Simulation summary

gaseous Zr(NEt2)2⁺, doublet, rearranged, cation of: bis(diethylamido)zirconium by ωB97X-D3(BJ) -> shortest d(Zr–N) 1.973 Å
gaseous Zr(NMe2)3(OAc) by PBE0-D3(BJ) -> shortest centre–ligand Zr–N bond length 2.025 Å, longest Zr–N distance from central atom to ligand 2.045 Å, shortest centre–ligand Zr–O bond length 2.256 Å, longest Zr–O distance from central atom to ligand 2.303 Å, intrinsic atomic orbital partial charge on the central zirconium 1.45 e, net Bader charge on the Zr center 2.45 e
gaseous Zr(NMe2)3(dmae), dmae: 2-dimethylaminoethoxo by PBE0-D3(BJ) -> shortest centre–ligand Zr–N bond length 2.069 Å, longest Zr–N distance from central atom to ligand 2.626 Å, Zr-L bond length (L bound through O) 1.999 Å, intrinsic atomic orbital partial charge on the central zirconium 1.45 e, net Bader charge on the Zr center 2.47 e
gaseous Zr(NMe2)2(OH)2⁺, doublet, cation of: bis(dimethylamido)dihydroxozirconium by ωB97X-D3(BJ) -> minimum center–ligand bond length r(Zr–N) 1.999 Å, max. central atom-ligand distance d(Zr-N) 2.207 Å, Zr–O interatomic distance (central atom to ligand) 1.915 Å, N-Zr-N bond angle 93 degrees, smallest N–Zr–O bond angle 105 degrees, maximum N–Zr–O valence angle 111 degrees